We ran DFT (LDA) on orthorhombic GaBAsSb (Pmm2, no. 25) and found that its cell volume per atom is 19.8 Å^3/atom.

When Zn6TiO8 (Fm-3m) (-1.5% uniaxial strain along [111]) is calculated with rigid-ion Morse (force field), the cell volume per atom is 9.8 Å^3/atom.

When monoclinic NbNiPt (C2/c, no. 15) is calculated with RPA@r2SCAN (remark: doubtful: it includes the strain energy of another functional's geometry), the formation energy referenced to the Immm phases of NbPt2 and NbNi2 is -28.21 meV/atom.

We ran DFT-HSE06 on trigonal TaNb2N3 (P31m, no. 157) and found that its formation energy per atom is -0.80 eV/atom.